## PdPt<sub>3</sub> [P6<sub>3</sub>/mmc]
HSE results
remark: doubtful: it includes the strain energy of another functional's geometry
formation energy: 0.03 eV per atom

## C54 TiSi<sub>2</sub> [Fddd], Sn substitutional on Ti (SnTi), on 1 of 12 sublattice sites
GGA-PBEsol results
density of states within about 0.4 eV of the Fermi level: 0.383 states/eV per atom